DFT results

We ran optB88-vdW//r2SCAN+rVV10 on the reaction Co(CO)2* + H2 → Co(CO)(H2)* + CO (with the co-reactant's H-H bond parted) on methylated amorphous SiO2 (a model of SiOCH), with 2.8 Si-CH3 and 1.4 OH per nm², carrying the product of O-H* + CoCp(CO)2 → O-Co(CO)2* + CpH (1.45 nm² cell) (remark: not checked against measurements; a structure isn't fully relaxed; one patch of a glass that a learned potential made; the slab may have a lower form) and found that its E(separated products) − E(separated reactants) is 1.30 eV. When the reaction Ru(dmbd)(CO)3 → Ru(dmbd)(CO)2* + CO (Ru(dmbd)(CO)3 = tricarbonyl(2,3-dimethylbutadiene)ruthenium) on hydroxylated monoclinic HfO$_2$(-111) slab with a terminal OH density of 2.3 nm⁻² and a bridging OH density of 2.3 nm⁻² (1.31 nm² cell) is calculated with rev-vdW-DF2//r2SCAN+rVV10 (remark: not checked against measurements), the ΔE$_{rxn}$ (separated reactants → adsorbed products) is -0.08 eV, the E(separated products) − E(separated reactants) is 0.48 eV and the desorption energy of the gaseous by-product is 0.56 eV. We ran optB88-vdW//r2SCAN+rVV10 on the reaction Hf(NMe2)4 → Hf(NMe2)3* + NMe2* (Hf(NMe2)4 = tetrakis(dimethylamido)hafnium) at a full inhibitor layer of aniline (bound by aniline → C6H6N* + ½ H2; 3.7 per nm²) on clean Cu(110) surface (1.08 nm² cell) (remark: not checked against measurements) and found that its ΔE$_{rxn}$ (separated reactants → adsorbed products) is 0.43 eV. We ran optB88-vdW//r2SCAN+rVV10 on the reaction Ru(EtCp)(NC4H4) → C11H12NRu* + H* (by C-H scission, with the H going to the surface's N; Ru(EtCp)(NC4H4) = (ethylcyclopentadienyl)(pyrrolyl)ruthenium) on bare TiN(100) (1.16 nm² cell) (remark: not checked against measurements) and found that its ΔE$_{rxn}$ (separated reactants → adsorbed products) is -0.79 eV. We ran optB88-vdW//r2SCAN+rVV10 on the reaction [C4H9S]* + WOCl4 → Cl* + [C4H9S]WOCl3 at a full inhibitor layer of butanethiol (bound by BuSH → C4H9S* + ½ H2; 6.1 per nm²) on clean W(110) surface (1.48 nm² cell) (remark: not checked against measurements) and found that its ΔE$_{rxn}$ (separated reactants → adsorbed products) is 0.93 eV and its E(separated products) − E(separated reactants) is 1.42 eV.